fluorite calcium difluoride, Nb dopant on a Ca site (Nb_Ca) / r²SCAN / nearest-neighbor Nb-F distance (charge state +3) 1.97 Å / off-center displacement of Nb (charge state +3) 0.01 Å / nearest-neighbor Nb-F distance (charge state +2) 2.07 Å / off-center displacement of Nb (charge state +2) 0.02 Å / nearest-neighbor Nb-F distance (charge state +1) 2.22 Å / off-center displacement of Nb (charge state +1) 0.00 Å